rubidium iron molybdate (P-3), (10-10) slab, 14.8-Å-thick slab by r²SCAN (remark: not the ground state) → highest spin magnetic moment among all atomic sites 4.143 μ_B
orthorhombic magnesium silicon nitride (Pna21), Mn-for-Si substitution (MnSi), 1 of 8 replaced by PBEsol+U → total spin moment m_s of the cell 3 μ_B, highest spin magnetic moment among all atomic sites 3.015 μ_B
ordered MgSc2Sn1.5Si0.5 (Amm2) by GGA-PBEsol → enthalpy of formation -0.59 eV/atom
TlSe-type InGaTe2 (I4/mcm) by r²SCAN → length of lattice vector a 8.537 Å, lattice parameter c 6.785 Å, ρ 5.906 g/cc, ⟨d_NN⟩ 2.838 Å, average distance from Te to its 2 nearest neighbors 2.653 Å
GaIr4Sc5 (P4/mmm), (110) slab, 4.5-Å-thick slab by SG4 → theoretical band gap 0.00 eV
Co17Sb (P-6m2), two widely spaced dopants by r²SCAN (remark: doubtful) → total spin moment m_s of the cell 59.35 μ_B
BGa2P3 (P3m1), (11-20) slab, 3.6-Å-thick slab by GGA-PBEsol → ionization potential (IP) 5.71 eV
BGa3N3P (P3m1), (11-20) slab, 6.4-Å-thick slab by vdW-DF2 → electron affinity χ 4.53 eV
ordered In0.75Al0.25P0.5As0.5 (Amm2), N-for-As substitution (NAs), 1 of 8 replaced by HSE → theoretical maximum gap around the Fermi energy 0.833 eV, theoretical energy gap between occupied and unoccupied states 0.833 eV
CdZn4S2Se3 (Imm2) by optPBE-vdW (remark: doubtful: it includes the strain energy of another functional's geometry) → enthalpy of formation -0.75 eV/atom
Al3CuRu2 (P4/nmm), (100) slab, 10.6-Å-thick slab by SevenNet-l3i5 (machine-learned potential) → surface energy 1.84 J m-2
Ag3AsSe4 (Pmn21), (100) slab, 4.0-Å-thick slab by GGA-PBEsol → surface energy 0.39 J m-2
Al3FeSc4 (P4/mmm) by SevenNet-0 (machine-learned potential) → average volume per atom 18.6 Å^3/atom
Cl6RbW (R-3m) by GGA-PBEsol → average volume per atom 27.4 Å^3/atom
ThSi2-type YSi2 (I41/amd), Pb substituting for Y, 1 in 10 by HSE → average DOS within approximately ±0.4 eV of the Fermi level 0.338 states/eV per atom
ordered In0.25Ga0.25Al0.5P0.5Sb0.5 (Cm) by r²SCAN → length of lattice vector a 15.46 Å, unit cell dimension b 4.160 Å, lattice parameter c 7.235 Å, ρ 4.373 g/cc, ⟨d_NN⟩ 2.506 Å, conventional unit cell angle β 117.4 deg